{"formula": "NbW6Mo", "sg": "Cmmm", "case": "Ta substituting for Nb, 1 in 4", "xc": "r2SCAN+SOC", "density of states within about 0.4 eV of the Fermi energy [states/eV per atom]": 0.372}
{"formula": "CaMg2Au2", "sg": "I4/mmm", "case": "hafnium replacing calcium, substituted fraction x = 1/5", "xc": "HSE06", "density of states within about 0.4 eV of the Fermi energy [states/eV per atom]": 0.398}
{"formula": "Mg3Pt4Zn", "sg": "C2/m", "case": "calcium replacing magnesium (next to 8 Pt and 4 Zn), substituted fraction x = 1/12", "xc": "HSE06", "density of states within about 0.4 eV of the Fermi energy [states/eV per atom]": 0.200}
{"formula": "fcc palladium", "case": "germanium at a substitutional site, substituted fraction x = 1/27", "xc": "HSE06", "density of states within about 0.4 eV of the Fermi energy [states/eV per atom]": 1.165}
{"formula": "Zr2PtGa3", "sg": "P63/mmc", "xc": "LDA", "density of states within about 0.4 eV of the Fermi energy [states/eV per atom]": 0.771}
{"formula": "LaCoNi", "sg": "P-6m2", "case": "gold replacing cobalt, substituted fraction x = 1/8", "xc": "optB86b-vdW", "density of states within about 0.4 eV of the Fermi energy [states/eV per atom]": 1.061}
{"formula": "Pt4Cu2Al9", "sg": "P3m1", "case": "neutral Al vacancy (site 8 of 9), 45-atom cell", "xc": "r2SCAN+D3(BJ)-ATM+SOC", "density of states within about 0.4 eV of the Fermi energy [states/eV per atom]": 0.206}
{"formula": "cubic Laves phase NbCr2", "case": "magnesium replacing niobium, substituted fraction x = 1/8", "xc": "rev-vdW-DF2", "density of states within about 0.4 eV of the Fermi energy [states/eV per atom]": 0.927}
{"formula": "MnGaGe", "sg": "P4/nmm", "case": "zirconium replacing manganese, substituted fraction x = 1/8", "xc": "GGA-PBEsol", "density of states within about 0.4 eV of the Fermi energy [states/eV per atom]": 0.500, "spin polarisation near the Fermi level [%]": -2.41, "total spin moment ms of the cell [μB]": 14.74, "largest single-site spin moment (m_max) [μB]": 2.296}
{"formula": "Ir2Ga", "sg": "P2/m", "case": "rhodium replacing iridium (next to 6 Ga and 7 Ir), substituted fraction x = 1/16", "xc": "HSE06", "density of states within about 0.4 eV of the Fermi energy [states/eV per atom]": 0.354}
{"formula": "Ti8C5", "sg": "R-3m", "case": "bromine replacing carbon (site 2 of 3), substituted fraction x = 1/10", "xc": "HSE06", "density of states within about 0.4 eV of the Fermi energy [states/eV per atom]": 0.325}
{"formula": "IrInO4", "sg": "P21/c", "xc": "mBEEF", "density of states within about 0.4 eV of the Fermi energy [states/eV per atom]": 0.493}
{"formula": "Zr2PdNiGe4", "sg": "Pm", "xc": "LDA", "density of states within about 0.4 eV of the Fermi energy [states/eV per atom]": 0.391}
{"formula": "Sr3Ag2", "sg": "R-3", "case": "barium replacing strontium (14-fold site), doped with 11.1% barium", "xc": "LDA", "density of states within about 0.4 eV of the Fermi energy [states/eV per atom]": 0.784}
{"formula": "V2HfTa2C5", "sg": "R3m", "xc": "r2SCAN+SOC", "density of states within about 0.4 eV of the Fermi energy [states/eV per atom]": 0.351}
{"formula": "In5Sn2Bi4", "sg": "P2/m", "case": "neutral tin vacancy defect, periodic cell with 33 atoms", "xc": "GGA-PBEsol", "remark": "doubtful", "density of states within about 0.4 eV of the Fermi energy [states/eV per atom]": 0.493}
{"formula": "TiWP2", "sg": "P-3m1", "case": "zirconium replacing tungsten, substituted fraction x = 1/9", "xc": "HSE06", "density of states within about 0.4 eV of the Fermi energy [states/eV per atom]": 0.360}
{"formula": "NbCo5", "sg": "F-43m", "case": "tantalum replacing niobium, substituted fraction x = 1/4", "xc": "TM", "density of states within about 0.4 eV of the Fermi energy [states/eV per atom]": 1.319, "spin polarisation near the Fermi level [%]": -61.17, "total spin moment ms of the cell [μB]": 25.52, "largest single-site spin moment (m_max) [μB]": 1.608}
{"formula": "ScTiNi4Al2", "sg": "P4/mmm", "case": "cadmium replacing aluminum (14-fold site), substituted fraction x = 1/8", "xc": "r2SCAN+SOC", "density of states within about 0.4 eV of the Fermi energy [states/eV per atom]": 0.643}
{"formula": "HfTiV3Mo2", "sg": "C2/m", "xc": "r2SCAN+SOC", "density of states within about 0.4 eV of the Fermi energy [states/eV per atom]": 1.271}
{"formula": "Ni2CuIn", "sg": "I-4m2", "case": "neutral copper vacancy defect, periodic cell with 32 atoms", "xc": "HSE06", "density of states within about 0.4 eV of the Fermi energy [states/eV per atom]": 0.404}
{"formula": "Sc3SiS2", "sg": "Immm", "case": "neutral S interstitial, 30-atom cell", "xc": "WC", "density of states within about 0.4 eV of the Fermi energy [states/eV per atom]": 0.362}
{"formula": "ZrTiCu2Si4", "sg": "P4mm", "case": "neutral silicon vacancy defect (next to 4 Si, 2 Ti and 2 Zr), periodic cell with 32 atoms", "xc": "r2SCAN+SOC", "density of states within about 0.4 eV of the Fermi energy [states/eV per atom]": 0.415}
{"formula": "Rh2Al2Si", "sg": "P-3m1", "xc": "HSE06", "density of states within about 0.4 eV of the Fermi energy [states/eV per atom]": 0.311}
{"formula": "Cu4Zn8Sn", "sg": "C2/m", "case": "mercury replacing zinc (14-fold site), substituted fraction x = 1/16", "xc": "r²SCAN", "density of states within about 0.4 eV of the Fermi energy [states/eV per atom]": 0.283}
{"formula": "Sc2Ni3Zn", "sg": "P63/mmc", "case": "magnesium replacing scandium, substituted fraction x = 1/12", "xc": "HSE06", "density of states within about 0.4 eV of the Fermi energy [states/eV per atom]": 0.433}
{"formula": "TaRuCu", "sg": "I4mm", "xc": "HSE06", "density of states within about 0.4 eV of the Fermi energy [states/eV per atom]": 0.439}
{"formula": "LaPt4Pd", "sg": "P-6m2", "xc": "SG4", "density of states within about 0.4 eV of the Fermi energy [states/eV per atom]": 0.682}
{"formula": "Fe6AlGe", "sg": "P-6m2", "case": "ruthenium replacing iron (site 1 of 2), substituted fraction x = 1/18", "xc": "r²SCAN", "density of states within about 0.4 eV of the Fermi energy [states/eV per atom]": 0.582, "spin polarisation near the Fermi level [%]": -35.95, "total spin moment ms of the cell [μB]": 43.3, "largest single-site spin moment (m_max) [μB]": 2.717}
{"formula": "Sr2PdNi3Sn4", "sg": "P-4m2", "case": "neutral tin interstitial, periodic cell with 30 atoms", "xc": "r²SCAN", "density of states within about 0.4 eV of the Fermi energy [states/eV per atom]": 0.511}
{"formula": "V5Au", "sg": "Cmmm", "case": "neutral Au vacancy, 24-atom cell", "xc": "HSE06", "density of states within about 0.4 eV of the Fermi energy [states/eV per atom]": 0.746}
{"formula": "ZrAuAl2", "sg": "P4/mmm", "xc": "HSE06", "density of states within about 0.4 eV of the Fermi energy [states/eV per atom]": 0.335}